Q: What does rev-vdW-DF2 give for the band of the twist of CH2 bonded to C and N (mixed with the rock of CH3 bonded to C; wag of CH2 bonded to C and N; 6 modes per cell) at the reacting site after the step O-H* + Hf(NEt2)4 → O-Hf(NEt2)3* + HNEt2 on OH-terminated α-cristobalite SiO2(101) with 4.9 single Si-OH groups per nm² (1.6 nm² cell) (remark: not checked against measurements; the product may have lower forms)?
A: The out-of-plane IR intensity per cell is 6.2 km/mol.